Relaxed structures from a DFT study of CH3CH(CH3)NCHCH3 adsorbed on Al/Cu-terminated η2-CuAl(001) (axes b < c < a)

They can include metastable forms and reference structures, such as a clean host or a free molecule. Learned potentials proposed many of the starting structures, and made any amorphous part.

A slab (Al60C5Cu55H11N), relaxed in rev-vdW-DF2 with the first 80 atoms held:
132
Lattice="11.861 0 0 -5.7262 10.3872 0 0 0 30" pbc="T T F"
Al 3.222 1.439 6
Cu 5.719 1.651 6.026
Al -0.295 3.516 6
Cu 2.202 3.728 6.026
Al 8.048 5.594 6
Cu -1.315 5.806 6.026
Al 4.531 7.671 6
Cu 7.028 7.883 6.026
Al 1.013 9.749 6
Cu 3.511 9.961 6.026
Al 8.217 1.863 6.053
Al 4.699 3.94 6.053
Al 1.182 6.018 6.053
Al -2.335 8.095 6.053
Al 6.008 10.173 6.053
Cu 1.074 1.818 7.314
Cu 9.417 3.895 7.314
Cu 5.9 5.973 7.314
Cu 2.382 8.05 7.314
Cu -1.135 10.128 7.314
Cu 10.333 1.429 7.399
Cu 6.815 3.507 7.399
Cu 3.298 5.584 7.399
Cu -0.219 7.662 7.399
Cu -3.737 9.739 7.399
Al 5.745 1.694 8.638
Al 2.228 3.772 8.638
Al -1.29 5.849 8.638
Al 7.054 7.926 8.638
Al 3.536 10.004 8.638
Al 2.954 0.985 8.86
Al -0.563 3.063 8.86
Al 7.78 5.14 8.86
Al 4.263 7.217 8.86
Al 0.745 9.295 8.86
Al 0.163 0.276 9.083
Al 8.507 2.353 9.083
Al 4.989 4.431 9.083
Al 1.472 6.508 9.083
Al -2.046 8.586 9.083
Cu 7.436 0.541 10.321
Cu 3.919 2.618 10.321
Cu 0.401 4.696 10.321
Cu -3.116 6.773 10.321
Cu 5.227 8.851 10.321
Cu 4.834 0.152 10.406
Cu 1.317 2.229 10.406
Cu -2.201 4.307 10.406
Cu 6.143 6.384 10.406
Cu 2.625 8.462 10.406
Al 9.552 0.107 11.668
Cu 0.189 0.319 11.694
Al 2.686 0.531 11.72
Al 6.035 2.185 11.668
Cu 8.532 2.397 11.694
Al -0.832 2.608 11.72
Al 2.517 4.262 11.668
Cu 5.015 4.474 11.694
Al 7.512 4.686 11.72
Al -1 6.34 11.668
Cu 1.497 6.551 11.694
Al 3.995 6.763 11.72
Al -4.518 8.417 11.668
Cu -2.02 8.629 11.694
Al 0.477 8.841 11.72
Cu 7.404 0.486 12.982
Cu 3.886 2.564 12.982
Cu 0.369 4.641 12.982
Cu -3.148 6.718 12.982
Cu 5.195 8.796 12.982
Cu 4.802 0.097 13.067
Cu 1.284 2.175 13.067
Cu -2.233 4.252 13.067
Cu 6.111 6.33 13.067
Cu 2.593 8.407 13.067
Al 0.214 0.362 14.305
Al 8.557 2.44 14.305
Al 5.04 4.517 14.305
Al 1.523 6.595 14.305
Al -1.995 8.672 14.305
Al 5.806 1.77 14.516
Al -1.25 5.915 14.53
Al 7.097 7.997 14.522
Al 3.579 10.07 14.536
Al 2.22 3.801 14.597
Al 2.994 0.995 14.716
Al -0.573 3.124 14.749
Al 4.3 7.268 14.739
Al 7.8 5.183 14.755
Al 0.775 9.345 14.754
Cu 4.145 3.02 16.04
Cu 3.258 5.444 16.004
Cu 10.262 1.293 16.078
Cu 6.685 3.395 16.094
Cu -0.31 7.526 16.064
Cu -3.831 9.597 16.068
Cu 7.69 0.985 16.179
Cu 0.683 5.125 16.183
Cu -2.877 7.194 16.177
Cu 5.491 9.294 16.189
Al 0.632 1.061 17.118
Al 8.925 3.071 17.1
Al 1.89 7.197 17.099
Al -1.636 9.3 17.119
Cu 3.052 1.145 17.196
Cu 4.332 7.349 17.23
Al 6.754 7.437 17.234
Al 5.497 1.345 17.29
Cu -0.43 3.24 17.253
Cu 7.813 5.264 17.266
Al -1.521 5.46 17.302
Cu 0.828 9.455 17.256
Al 3.303 9.608 17.301
Al 2.171 3.543 17.596
Al 5.199 4.934 17.596
N 4.479 4.46 19.231
C 3.051 4.138 19.348
H 2.257 6.171 19.447
H 6.474 2.56 19.793
H 7.151 5.026 19.826
H 2.944 3.207 19.951
C 2.263 5.244 20.055
H 1.216 4.946 20.23
H 4.872 2.053 20.409
C 5.231 4.211 20.471
C 5.707 2.754 20.564
C 6.407 5.172 20.631
H 6.069 6.219 20.591
H 2.709 5.52 21.027
H 4.543 4.39 21.32
H 6.156 2.537 21.547
H 6.921 5 21.589

A slab (Al60C5Cu55H11N), relaxed in rev-vdW-DF2 with the first 80 atoms held:
132
Lattice="11.861 0 0 -5.7262 10.3872 0 0 0 30" pbc="T T F"
Al 3.222 1.439 6
Cu 5.719 1.651 6.026
Al -0.295 3.516 6
Cu 2.202 3.728 6.026
Al 8.048 5.594 6
Cu -1.315 5.806 6.026
Al 4.531 7.671 6
Cu 7.028 7.883 6.026
Al 1.013 9.749 6
Cu 3.511 9.961 6.026
Al 8.217 1.863 6.053
Al 4.699 3.94 6.053
Al 1.182 6.018 6.053
Al -2.335 8.095 6.053
Al 6.008 10.173 6.053
Cu 1.074 1.818 7.314
Cu 9.417 3.895 7.314
Cu 5.9 5.973 7.314
Cu 2.382 8.05 7.314
Cu -1.135 10.128 7.314
Cu 10.333 1.429 7.399
Cu 6.815 3.507 7.399
Cu 3.298 5.584 7.399
Cu -0.219 7.662 7.399
Cu -3.737 9.739 7.399
Al 5.745 1.694 8.638
Al 2.228 3.772 8.638
Al -1.29 5.849 8.638
Al 7.054 7.926 8.638
Al 3.536 10.004 8.638
Al 2.954 0.985 8.86
Al -0.563 3.063 8.86
Al 7.78 5.14 8.86
Al 4.263 7.217 8.86
Al 0.745 9.295 8.86
Al 0.163 0.276 9.083
Al 8.507 2.353 9.083
Al 4.989 4.431 9.083
Al 1.472 6.508 9.083
Al -2.046 8.586 9.083
Cu 7.436 0.541 10.321
Cu 3.919 2.618 10.321
Cu 0.401 4.696 10.321
Cu -3.116 6.773 10.321
Cu 5.227 8.851 10.321
Cu 4.834 0.152 10.406
Cu 1.317 2.229 10.406
Cu -2.201 4.307 10.406
Cu 6.143 6.384 10.406
Cu 2.625 8.462 10.406
Al 9.552 0.107 11.668
Cu 0.189 0.319 11.694
Al 2.686 0.531 11.72
Al 6.035 2.185 11.668
Cu 8.532 2.397 11.694
Al -0.832 2.608 11.72
Al 2.517 4.262 11.668
Cu 5.015 4.474 11.694
Al 7.512 4.686 11.72
Al -1 6.34 11.668
Cu 1.497 6.551 11.694
Al 3.995 6.763 11.72
Al -4.518 8.417 11.668
Cu -2.02 8.629 11.694
Al 0.477 8.841 11.72
Cu 7.404 0.486 12.982
Cu 3.886 2.564 12.982
Cu 0.369 4.641 12.982
Cu -3.148 6.718 12.982
Cu 5.195 8.796 12.982
Cu 4.802 0.097 13.067
Cu 1.284 2.175 13.067
Cu -2.233 4.252 13.067
Cu 6.111 6.33 13.067
Cu 2.593 8.407 13.067
Al 0.214 0.362 14.305
Al 8.557 2.44 14.305
Al 5.04 4.517 14.305
Al 1.523 6.595 14.305
Al -1.995 8.672 14.305
Al 2.287 3.843 14.537
Al -1.253 5.909 14.527
Al 7.088 8.009 14.54
Al 5.692 1.739 14.594
Al 0.735 9.277 14.645
Al 3.621 9.987 14.575
Al 7.817 5.2 14.729
Al 2.961 1.067 14.794
Al -0.532 3.115 14.752
Al 4.333 7.235 14.769
Cu 7.66 0.866 15.828
Cu 10.222 1.315 16.034
Cu 6.756 3.389 15.977
Cu 3.203 5.458 16.095
Cu -0.318 7.505 16.051
Cu -3.806 9.611 16.092
Cu 0.646 5.12 16.193
Cu -2.87 7.202 16.169
Cu 4.281 3.054 16.345
Cu 5.464 9.348 16.277
Al 0.599 1.005 17.123
Al 5.409 5.184 17.104
Al 1.897 7.31 17.102
Al -1.599 9.319 17.127
Cu 0.788 9.475 17.09
Cu 7.853 5.263 17.228
Cu 3.155 1.149 17.309
Cu -0.53 3.179 17.272
Al 2.005 3.373 17.301
Al -1.586 5.367 17.258
Cu 4.31 7.468 17.279
Al 6.812 7.548 17.31
Al 8.732 2.819 17.399
Al 6.06 1.469 17.625
Al 3.25 9.9 17.566
N 7.713 1.882 18.86
C 8.52 0.659 19.245
H 7.191 3.814 19.429
H 9.498 1.016 19.623
H 5.266 2.373 20.043
C 7.395 2.863 19.966
H 1.134 9.839 19.998
H 9.482 3.392 20.322
C 2.145 10.156 20.307
H 2.743 9.24 20.444
C 6.113 2.53 20.734
C 8.578 3.129 20.895
H 7.788 0.251 21.295
H 6.211 1.633 21.359
H 5.843 3.376 21.387
H 8.811 2.262 21.529
H 8.341 3.977 21.554

A slab (Al60C5Cu55H11N), relaxed in rev-vdW-DF2 with the first 80 atoms held:
132
Lattice="11.861 0 0 -5.7262 10.3872 0 0 0 30" pbc="T T F"
Al 3.222 1.439 6
Cu 5.719 1.651 6.026
Al -0.295 3.516 6
Cu 2.202 3.728 6.026
Al 8.048 5.594 6
Cu -1.315 5.806 6.026
Al 4.531 7.671 6
Cu 7.028 7.883 6.026
Al 1.013 9.749 6
Cu 3.511 9.961 6.026
Al 8.217 1.863 6.053
Al 4.699 3.94 6.053
Al 1.182 6.018 6.053
Al -2.335 8.095 6.053
Al 6.008 10.173 6.053
Cu 1.074 1.818 7.314
Cu 9.417 3.895 7.314
Cu 5.9 5.973 7.314
Cu 2.382 8.05 7.314
Cu -1.135 10.128 7.314
Cu 10.333 1.429 7.399
Cu 6.815 3.507 7.399
Cu 3.298 5.584 7.399
Cu -0.219 7.662 7.399
Cu -3.737 9.739 7.399
Al 5.745 1.694 8.638
Al 2.228 3.772 8.638
Al -1.29 5.849 8.638
Al 7.054 7.926 8.638
Al 3.536 10.004 8.638
Al 2.954 0.985 8.86
Al -0.563 3.063 8.86
Al 7.78 5.14 8.86
Al 4.263 7.217 8.86
Al 0.745 9.295 8.86
Al 0.163 0.276 9.083
Al 8.507 2.353 9.083
Al 4.989 4.431 9.083
Al 1.472 6.508 9.083
Al -2.046 8.586 9.083
Cu 7.436 0.541 10.321
Cu 3.919 2.618 10.321
Cu 0.401 4.696 10.321
Cu -3.116 6.773 10.321
Cu 5.227 8.851 10.321
Cu 4.834 0.152 10.406
Cu 1.317 2.229 10.406
Cu -2.201 4.307 10.406
Cu 6.143 6.384 10.406
Cu 2.625 8.462 10.406
Al 9.552 0.107 11.668
Cu 0.189 0.319 11.694
Al 2.686 0.531 11.72
Al 6.035 2.185 11.668
Cu 8.532 2.397 11.694
Al -0.832 2.608 11.72
Al 2.517 4.262 11.668
Cu 5.015 4.474 11.694
Al 7.512 4.686 11.72
Al -1 6.34 11.668
Cu 1.497 6.551 11.694
Al 3.995 6.763 11.72
Al -4.518 8.417 11.668
Cu -2.02 8.629 11.694
Al 0.477 8.841 11.72
Cu 7.404 0.486 12.982
Cu 3.886 2.564 12.982
Cu 0.369 4.641 12.982
Cu -3.148 6.718 12.982
Cu 5.195 8.796 12.982
Cu 4.802 0.097 13.067
Cu 1.284 2.175 13.067
Cu -2.233 4.252 13.067
Cu 6.111 6.33 13.067
Cu 2.593 8.407 13.067
Al 0.214 0.362 14.305
Al 8.557 2.44 14.305
Al 5.04 4.517 14.305
Al 1.523 6.595 14.305
Al -1.995 8.672 14.305
Al 5.791 1.761 14.533
Al 2.266 3.837 14.545
Al -1.251 5.912 14.544
Al 7.088 8.009 14.526
Al 3.565 10.037 14.58
Al 4.316 7.25 14.74
Al 0.749 9.356 14.743
Al 2.986 1.039 14.757
Al -0.527 3.119 14.764
Al 7.809 5.2 14.764
Cu 10.256 1.298 16.065
Cu 6.741 3.372 16.077
Cu 3.22 5.46 16.077
Cu -0.29 7.532 16.072
Cu -3.815 9.607 16.071
Cu 7.728 0.963 16.175
Cu 4.188 3.066 16.179
Cu 0.678 5.161 16.199
Cu -2.85 7.221 16.174
Cu 5.468 9.33 16.226
Al 8.978 3.134 17.045
Al 0.609 1.04 17.074
Al 5.421 5.164 17.118
Al 1.933 7.293 17.118
Al -1.608 9.318 17.114
Cu 4.363 7.403 17.238
Cu 0.856 9.47 17.246
Cu 3.06 1.152 17.264
Al 5.534 1.314 17.302
Cu -0.449 3.25 17.277
Al 2.023 3.409 17.334
Cu 7.881 5.316 17.277
Al -1.497 5.507 17.343
Al 6.826 7.551 17.28
Al 3.359 9.706 17.592
H 8.023 1.555 18.915
H 6.195 9.62 19.434
N 9.262 0.056 19.49
C 8.684 1.195 19.717
H 4.384 7.798 19.793
H -0.105 0.817 20.242
C 5.839 10.125 20.346
C 4.354 9.837 20.573
C 4.061 8.344 20.694
H 8.322 3.015 20.754
H 2.987 8.159 20.84
C 8.771 2.033 20.949
H 6.427 9.748 21.196
H 9.81 2.181 21.28
H 4.05 10.313 21.519
H 4.609 7.934 21.555
H 8.221 1.567 21.785

A slab (Al60C5Cu55H11N), relaxed in rev-vdW-DF2 with the first 80 atoms held:
132
Lattice="11.861 0 0 -5.7262 10.3872 0 0 0 30" pbc="T T F"
Al 3.222 1.439 6
Cu 5.719 1.651 6.026
Al -0.295 3.516 6
Cu 2.202 3.728 6.026
Al 8.048 5.594 6
Cu -1.315 5.806 6.026
Al 4.531 7.671 6
Cu 7.028 7.883 6.026
Al 1.013 9.749 6
Cu 3.511 9.961 6.026
Al 8.217 1.863 6.053
Al 4.699 3.94 6.053
Al 1.182 6.018 6.053
Al -2.335 8.095 6.053
Al 6.008 10.173 6.053
Cu 1.074 1.818 7.314
Cu 9.417 3.895 7.314
Cu 5.9 5.973 7.314
Cu 2.382 8.05 7.314
Cu -1.135 10.128 7.314
Cu 10.333 1.429 7.399
Cu 6.815 3.507 7.399
Cu 3.298 5.584 7.399
Cu -0.219 7.662 7.399
Cu -3.737 9.739 7.399
Al 5.745 1.694 8.638
Al 2.228 3.772 8.638
Al -1.29 5.849 8.638
Al 7.054 7.926 8.638
Al 3.536 10.004 8.638
Al 2.954 0.985 8.86
Al -0.563 3.063 8.86
Al 7.78 5.14 8.86
Al 4.263 7.217 8.86
Al 0.745 9.295 8.86
Al 0.163 0.276 9.083
Al 8.507 2.353 9.083
Al 4.989 4.431 9.083
Al 1.472 6.508 9.083
Al -2.046 8.586 9.083
Cu 7.436 0.541 10.321
Cu 3.919 2.618 10.321
Cu 0.401 4.696 10.321
Cu -3.116 6.773 10.321
Cu 5.227 8.851 10.321
Cu 4.834 0.152 10.406
Cu 1.317 2.229 10.406
Cu -2.201 4.307 10.406
Cu 6.143 6.384 10.406
Cu 2.625 8.462 10.406
Al 9.552 0.107 11.668
Cu 0.189 0.319 11.694
Al 2.686 0.531 11.72
Al 6.035 2.185 11.668
Cu 8.532 2.397 11.694
Al -0.832 2.608 11.72
Al 2.517 4.262 11.668
Cu 5.015 4.474 11.694
Al 7.512 4.686 11.72
Al -1 6.34 11.668
Cu 1.497 6.551 11.694
Al 3.995 6.763 11.72
Al -4.518 8.417 11.668
Cu -2.02 8.629 11.694
Al 0.477 8.841 11.72
Cu 7.404 0.486 12.982
Cu 3.886 2.564 12.982
Cu 0.369 4.641 12.982
Cu -3.148 6.718 12.982
Cu 5.195 8.796 12.982
Cu 4.802 0.097 13.067
Cu 1.284 2.175 13.067
Cu -2.233 4.252 13.067
Cu 6.111 6.33 13.067
Cu 2.593 8.407 13.067
Al 0.214 0.362 14.305
Al 8.557 2.44 14.305
Al 5.04 4.517 14.305
Al 1.523 6.595 14.305
Al -1.995 8.672 14.305
Al -1.233 5.919 14.538
Al 7.09 7.985 14.523
Al 3.569 10.085 14.54
Al 2.943 0.966 14.644
Al 5.833 1.681 14.575
Al 2.179 3.821 14.587
Al 4.298 7.277 14.726
Al -0.552 3.144 14.796
Al 7.809 5.19 14.753
Al 0.815 9.313 14.77
Cu 4.141 2.94 15.823
Cu 3.243 5.464 15.98
Cu -3.838 9.577 16.047
Cu 10.264 1.302 16.092
Cu 6.689 3.398 16.053
Cu -0.312 7.532 16.093
Cu -2.87 7.195 16.19
Cu 5.471 9.279 16.166
Cu 7.67 1.042 16.283
Cu 0.761 5.13 16.337
Al 0.606 1 17.129
Cu 2.992 1.15 17.085
Al 8.945 3.086 17.112
Al 1.894 7.259 17.106
Al -1.624 9.374 17.105
Cu 4.334 7.342 17.225
Al 6.755 7.441 17.246
Cu -0.357 3.226 17.312
Cu 7.812 5.257 17.272
Al -1.512 5.45 17.303
Cu 0.79 9.542 17.279
Al 3.292 9.625 17.31
Al 5.197 4.906 17.446
Al 5.443 1.578 17.561
Al 2.522 3.528 17.593
N 4.179 3.941 18.869
C 4.936 2.689 19.249
H 2.886 5.445 19.492
H 6.831 3.683 19.717
H 4.239 2.007 19.775
C 3.61 4.771 19.998
H 5.207 6.263 19.979
C 6.156 2.921 20.144
H 6.735 1.986 20.232
H 2.078 3.288 20.482
C 4.605 5.696 20.706
C 2.823 3.921 20.992
H 5.899 3.236 21.168
H 4.047 6.429 21.31
H 5.287 5.157 21.374
H 3.483 3.265 21.578
H 2.284 4.573 21.694

A slab (Al60C5Cu55H11N), relaxed in rev-vdW-DF2 with the first 80 atoms held:
132
Lattice="11.861 0 0 -5.7262 10.3872 0 0 0 30" pbc="T T F"
Al 3.222 1.439 6
Cu 5.719 1.651 6.026
Al -0.295 3.516 6
Cu 2.202 3.728 6.026
Al 8.048 5.594 6
Cu -1.315 5.806 6.026
Al 4.531 7.671 6
Cu 7.028 7.883 6.026
Al 1.013 9.749 6
Cu 3.511 9.961 6.026
Al 8.217 1.863 6.053
Al 4.699 3.94 6.053
Al 1.182 6.018 6.053
Al -2.335 8.095 6.053
Al 6.008 10.173 6.053
Cu 1.074 1.818 7.314
Cu 9.417 3.895 7.314
Cu 5.9 5.973 7.314
Cu 2.382 8.05 7.314
Cu -1.135 10.128 7.314
Cu 10.333 1.429 7.399
Cu 6.815 3.507 7.399
Cu 3.298 5.584 7.399
Cu -0.219 7.662 7.399
Cu -3.737 9.739 7.399
Al 5.745 1.694 8.638
Al 2.228 3.772 8.638
Al -1.29 5.849 8.638
Al 7.054 7.926 8.638
Al 3.536 10.004 8.638
Al 2.954 0.985 8.86
Al -0.563 3.063 8.86
Al 7.78 5.14 8.86
Al 4.263 7.217 8.86
Al 0.745 9.295 8.86
Al 0.163 0.276 9.083
Al 8.507 2.353 9.083
Al 4.989 4.431 9.083
Al 1.472 6.508 9.083
Al -2.046 8.586 9.083
Cu 7.436 0.541 10.321
Cu 3.919 2.618 10.321
Cu 0.401 4.696 10.321
Cu -3.116 6.773 10.321
Cu 5.227 8.851 10.321
Cu 4.834 0.152 10.406
Cu 1.317 2.229 10.406
Cu -2.201 4.307 10.406
Cu 6.143 6.384 10.406
Cu 2.625 8.462 10.406
Al 9.552 0.107 11.668
Cu 0.189 0.319 11.694
Al 2.686 0.531 11.72
Al 6.035 2.185 11.668
Cu 8.532 2.397 11.694
Al -0.832 2.608 11.72
Al 2.517 4.262 11.668
Cu 5.015 4.474 11.694
Al 7.512 4.686 11.72
Al -1 6.34 11.668
Cu 1.497 6.551 11.694
Al 3.995 6.763 11.72
Al -4.518 8.417 11.668
Cu -2.02 8.629 11.694
Al 0.477 8.841 11.72
Cu 7.404 0.486 12.982
Cu 3.886 2.564 12.982
Cu 0.369 4.641 12.982
Cu -3.148 6.718 12.982
Cu 5.195 8.796 12.982
Cu 4.802 0.097 13.067
Cu 1.284 2.175 13.067
Cu -2.233 4.252 13.067
Cu 6.111 6.33 13.067
Cu 2.593 8.407 13.067
Al 0.214 0.362 14.305
Al 8.557 2.44 14.305
Al 5.04 4.517 14.305
Al 1.523 6.595 14.305
Al -1.995 8.672 14.305
Al 5.782 1.764 14.536
Al 2.268 3.843 14.522
Al -1.252 5.915 14.53
Al 3.573 10.094 14.516
Al 7.083 7.934 14.597
Al 2.981 1.042 14.739
Al 7.838 5.162 14.749
Al 4.252 7.257 14.716
Al -0.535 3.101 14.755
Al 0.774 9.345 14.754
Cu 5.47 9.242 16.04
Cu -3.841 9.636 16.006
Cu 10.298 1.261 16.094
Cu 6.73 3.379 16.078
Cu 3.219 5.433 16.068
Cu -0.295 7.517 16.064
Cu 7.702 0.977 16.179
Cu 4.179 3.062 16.189
Cu 0.653 5.108 16.177
Cu -2.877 7.227 16.184
Al 8.933 3.066 17.1
Al 5.449 5.22 17.118
Al 1.899 7.211 17.119
Al -1.645 9.284 17.099
Cu 3.034 1.108 17.231
Al 1.943 3.273 17.235
Cu 4.354 7.38 17.195
Al 5.511 1.298 17.301
Cu -0.472 3.151 17.266
Cu 7.871 5.342 17.253
Al -1.519 5.458 17.302
Cu 0.845 9.445 17.256
Al 3.35 9.618 17.29
Al 0.5 0.702 17.599
Al 6.879 7.766 17.596
N -5.3 10.227 19.233
C 6.971 8.822 19.349
H -2.727 9.11 19.45
H 9.656 0.66 19.8
H -0.379 2.45 19.827
H 6.207 8.276 19.951
C -3.543 8.666 20.058
H -3.297 7.606 20.233
H 4.266 9.401 20.414
C -0.157 0.377 20.474
C 10.199 0.083 20.57
C 0.111 1.871 20.632
H 1.189 2.086 20.591
H -3.518 9.19 21.03
H -5.391 10.25 21.322
H 9.794 0.369 21.553
H -0.289 2.238 21.589
